First-principles data

monoclinic F8 K1 Rb2 Sn1 (No. 10) by DFT-r2SCAN -> magnetic moment per atom 0.1 μ_B/atom
vacancy-ordered double perovskite Cs<sub>2</sub>RuBr<sub>6</sub> by r²SCAN+rVV10 -> magnetic moment per atom 0.0 μ_B/atom
monoclinic Cs2 F4 Ir1 O2 (No. 12) by DFT-r2SCAN -> magnetic moment per atom 0.0 μ_B/atom
Y2CrPt9 (P4/mmm) by DFT-r2SCAN -> magnetic moment per atom 0.0 μ_B/atom